When F-43m SiGe containing 7.3×10²⁰ cm⁻³ of Mn_Si defects (3.12% of Si sites) (periodically doped ordered alloy, neutral dopants in the -43m-symmetric configuration, cell held at the pristine r2SCAN size and shape) is calculated with r2SCAN (remark: not checked against measurements), the average Mn nearest-neighbor distance is 2.451 angstrom, the off-centre displacement of manganese is 0.00 angstrom, the net magnetic moment per dopant is 3.01 μ_B and the average first-shell distance around the replaced atom in the undoped lattice is 2.402 angstrom.